Computed values

| formula | case | method | remark | desorption energy of the gaseous product [eV] |
|---|---|---|---|---|
| α-quartz SiO2(10-10) with 7.6 vicinal silanols per nm² | etch step (*O)2SiF2 + HF(g) + H2O(g) → (*O)SiF3 + *OH + H2O(g) (HF breaking the Si-O back bond, with H2O as the proton's relay; once the site has reacted with 1 HF), 1.31 nm² cell | rev-vdW-DF2//r²SCAN+rVV10 | not checked against measurements; a better way to the gas may need less | -0.06 |
| F/NH-terminated β-Si3N4(0001) (6.0 F/nm², 6.0 NH/nm²) | etch step (*N)2(*NH)SiF + HF(g) + HF(g) → (*N)(*NH)SiF2 + *NH + HF(g) (HF breaking the Si-N back bond (to *N), with a second HF as the proton's relay), in-plane cell area of 1.50 nm² | RPBE//r²SCAN+rVV10 | not checked against measurements; a better way to the gas may need less; the product has a lower form | 0.06 |
| AlN(0001) with 75% of the top-layer Al atoms terminated by OH and 25% by H2O | etch step *Al + *OH + HCl(g) → *Al-Cl + H2O(g) (HCl turning OH into H2O), in-plane cell area of 1.00 nm² | r²SCAN+rVV10 | not checked against measurements; includes a rearrangement after desorption; other bonds change too; the polar slab has an unscreened field; the surface is metastable, as it has a lower form | 0.27 |
| Ge(110), with one F on each top Ge atom | etch step (*Ge)GeF3 + *Ge-F → *Ge + *Ge + GeF4(g) (GeF4 leaving, with a neighbour's F; once the site has reacted with 2 F2), 1.36 nm² cell | r²SCAN+rVV10 | this method missed its lab check on desorption; a better way to the gas may need less; may include the relief of strain in an etched pit; other bonds change too | -0.02 |